Computed values

Formula & Symmetry & System & Theory & Specific surface energy [J/m2] \\
\hline
BaGa$_{4}$O$_{7}$ & C2/c, monoclinic & (110) surface plane & r²SCAN & 1.07 \\
CaLaGa$_{3}$O$_{7}$ & Cmm2, orthorhombic & (311) surface plane & r²SCAN & 1.14 \\
CuCdAlS$_{3}$ & Cm, monoclinic & (11$\bar{2}$) surface plane & r²SCAN & 0.57 \\
Y2ReAl3 & R-3m & (01-12) surface & r2SCAN+rVV10 & 1.79 \\